{"formula": "alpha-gallium(III) nitride", "case": "manganese atom occupying a gallium lattice site neighboring a scandium atom occupying a gallium lattice site, charge +1, spin 3/2, about Cs symmetry, nucleus: Sc with 4 N at 2.04 to 2.12 Å, part of the defect, 3.16 Å from the atom with the most spin", "xc": "PBEsol on HSE06 geometries", "remark": "not checked against measurements; the sign means little, as η is near 1", "eQV_zz/h at the ⁴⁵Sc nucleus [MHz]": 6.05}
{"formula": "MgO", "sg": "Fm-3m", "case": "Ga on Mg's site next to Sc on Mg's site, charge -1, spin 1/2, about C2v symmetry, nucleus: Sc with 6 O at 2.15 to 2.32 Å, part of the defect and with the most spin", "xc": "r2SCAN on HSE06 geometries", "remark": "not checked against measurements; the sign means little, as η is near 1", "eQV_zz/h at the ⁴⁵Sc nucleus [MHz]": -6.80}